1. carbon (C) (Fd-3m), point defect Y(C), charge +2, spin 3/2, about C3v symmetry, nucleus: C with 3 C at 1.50 Å and 1 Y at 2.05 Å, 3.13 Å from the atom with the most spin: r2SCAN on HSE06 geometries (remark: the ground state is unsure; in a test radical the isotropic part was over 25% off the all-electron value) isotropic ¹³C hyperfine coupling a 4.33 MHz, axial ¹³C hyperfine coupling b (A∥ = a + 2b) 4.31 MHz
2. 4H-carborundum, (Cl(C) + P(Si)) complex, 4H polytype, charge +1, spin 1/2, on the hexagonal site of C and the hexagonal site of Si, about Cs symmetry, nucleus: C with 4 Si at 1.88 to 1.90 Å, 4.4 Å from the atom with the most spin: HSE06 isotropic ¹³C hyperfine coupling a 23.6 MHz, axial ¹³C hyperfine coupling b (A∥ = a + 2b) 1.45 MHz, net spin on the atom (in its Voronoi cell) 0.015 electrons, net s spin on the atom (in its PAW sphere) 0.003 electrons, net p spin on the atom (in its PAW sphere) 0.008 electrons